Calculated properties

| crystal | space group | functional | E_onset (α = 10 μm⁻¹) [eV] | reflectance at 589 nm [%] | n at 589 nm | extinction coefficient at 589 nm | n at 193 nm | extinction coefficient at 193 nm |
|---|---|---|---|---|---|---|---|---|
| AgZn2GaO4 | Fmm2 | MVS | 3.169 | 12.23 | 2.038 | 0.241 | 2.014 | 0.546 |
| tetragonal Cs5AuO2Te | P4/mmm, tetragonal | ωB97X | 7.325 | 5.931 | 1.644 | 0.000 | 1.909 | 0.002 |